We ran r²SCAN+rVV10 on the (001) surface of AlGeTaN4 in P21/m and found that its VBM depth below vacuum is 6.93 eV.

When Si: the Si(001) surface with 1 As, 2 Cl and 2 H added, structure fd1fd5 is calculated with our DFT code (PBEsol), the energy change from the start is -0.20 eV.

When PrBS3 in Pna21 is calculated with r2SCAN (remark: 4f moments left out), the net magnetization is 0.00 μ_B/atom.

We ran PBEsol on hexagonal SrSi4O9 in P-6c2, no. 188 and found that its crystallographic density Dx is 3.42 g/cm³.

When tetragonal Ba5Ge3H in I4/mcm, no. 140 is calculated with r²SCAN+rVV10, the crystallographic density Dx is 5.10 g/cm³, the E_compound − E_competing phases is 12 meV/atom, the cohesive energy Ec is 3.53 eV/atom and the DOS at EF is 0.64 per eV per atom.

We ran r2SCAN on phosphorus in germanium (001) strained by +2% and exposed to bromine at Δμ = −0.03 eV and found that its surface free energy is 0.248 J/m^2, its surface-clearing potential is -0.872 eV, its average surface stress f is -0.0694 N/m, its distance in μ from phase coexistence is 0.80 eV and its energy change on segregation is -0.473 eV.

We ran r2SCAN on triclinic AcBaNa3O4 in P1, no. 1 and found that its E_form is -2.27 eV/atom.

We ran PBE on cubic Ir2Ac in Fd-3m, no. 227 and found that its net magnetization is 0.00 μ_B/atom.

When the (110) surface of CsCl-type LaIn in Pm-3m is calculated with r²SCAN+rVV10, the work function φ is 3.04 eV.

When rhombohedral Al2BaH8 in R-3m, no. 166 is calculated with HSE06, the theoretical band gap is 4.84 eV.

When SiO2: α-quartz with 1 N added and 2 O removed, in charge state +1, structure 5b38a3 is calculated with our DFT code (PBEsol), the energy change from the start is 0.62 eV.

When AlGa3P4 grown cation-first on SiGe that is strained by −2% is calculated with HSE06 with PBE spin-orbit shift and PBE potential alignment (remark: positive if it keeps its carrier in the second material), the valence-band offset ΔEv is 1.33 eV and the ΔEc is 0.188 eV.

We ran r²SCAN+rVV10 on tetragonal AlLiTe2 in P-4m2, no. 115 and found that its E_form is -0.81 eV/atom.

When lithium-doped ZnO with a dopant concentration of 10^17 cm⁻³, annealed at 950 °C after growth at 1300 °C, an anion share of 1 and a hydrogen partial pressure of 10^0 bar is calculated with our DFT code (r²SCAN) (remark: hydrogen from H2 or its compound with the anion, whichever gives it the lower chemical potential), the Fermi energy εF at a temperature of 300 K is 0.191 eV, the log10 of the solubility limit in cm⁻³ is 21.21 and the chemical potential excess over saturation is -1.98 eV.

When the (100) face of tetragonal Ti5SiSb2 in I4/mcm, no. 140 is calculated with r2SCAN, the work function φ is 4.21 eV.

We ran r2SCAN on hexagonal SnCuY in P6_3/mmc, no. 194 and found that its crystallographic density Dx is 6.86 g/cm³, its E_compound − E_competing phases is 42 meV/atom, its cohesive energy Ec is 4.39 eV/atom and its DOS at EF is 0.28 per eV per atom.

When tetragonal ScTmBC2 in I4mm, no. 107 is calculated with r2SCAN, the cell volume per atom is 12.8 A^3/atom.

When Pa2NiIn4Bi2 in I4/mmm is calculated with r2SCAN, the crystallographic density Dx is 10.18 g/cm³, the cohesive energy Ec is 3.74 eV/atom and the DOS at EF is 0.72 per eV per atom.

We ran PET-MAD, on structures that it relaxed and DFT didn't on the (010) face of orthorhombic Ga2CoEr in Cmcm, no. 63 (remark: on (010), nearest to Er and Ga) and found that its MLIP energy of adjacent coadsorbed CH4 fragments (MLIP-relaxed structures) is -0.03 eV.

We ran PBE on cubic Al4UTh in F-43m, no. 216 and found that its crystallographic density Dx is 7.79 g/cm³, its E_compound − E_competing phases is 80 meV/atom, its cohesive energy Ec is 4.62 eV/atom and its DOS at EF is 1.65 per eV per atom.

When Ca3La8N9H2 in C2/m is calculated with r²SCAN+rVV10, the DOS at EF is 0.176 per eV per atom.

We ran NEVPT2 on trigonal InSiAsO6 in P312, no. 149 and found that its position of the Cr³⁺ ⁴T_2 absorption band is 1.49 eV and its energy of the ⁴T1(F) ligand-field band of trivalent chromium is 2.38 eV.

When monoclinic HfNF in P2_1/c, no. 14 is calculated with HSE06, the theoretical band gap is 3.67 eV.

When the Si–CH2–Si(O) dimer functionalized with HO– (left) and –NH2 (right) at −1% applied strain is calculated with VASP (PBE, half hole), the O(1s) core-electron binding energy shift is -0.62 eV, the N(1s) core-electron binding energy shift is 0.13 eV, the Si(2p) core-electron binding energy shift at the left atom is 0.97 eV and the Si 2p core-level shift of the right atom is 1.40 eV.

When monoclinic Mg3Na4Sb2O10 in C2, no. 5 is calculated with r2SCAN, the cell volume per atom is 11.7 A^3/atom.

We ran PBE on KNi2S2 in I4/mmm and found that its crystallographic density Dx is 3.96 g/cm³, its E_compound − E_competing phases is 52 meV/atom, its cohesive energy Ec is 3.91 eV/atom and its DOS at EF is 0.95 per eV per atom.

When the (0001) surface of Li2AcRh3 in P6/mmm is calculated with r2SCAN, the work function φ is 2.11 eV.

We ran r2SCAN on monoclinic MoMgO3 in C2/m, no. 12 and found that its shear modulus is 84 GPa and its Young's modulus (Y) is 212 GPa.

When tetragonal ScSrSb in P4/nmm, no. 129 is calculated with r²SCAN+rVV10, the cell volume per atom is 29.8 A^3/atom.

We ran HSE06 on monoclinic BaO2H2 in C2, no. 5 and found that its theoretical direct band gap is 6.57 eV.

We ran r²SCAN+rVV10 on tetragonal GaZn2LiO4 in I-4, no. 82 and found that its crystallographic density Dx is 5.08 g/cm³, its E_compound − E_competing phases is 14 meV/atom and its cohesive energy Ec is 4.37 eV/atom.

We ran r2SCAN on CsBrF in I4/mmm and found that its E_form is -1.96 eV/atom.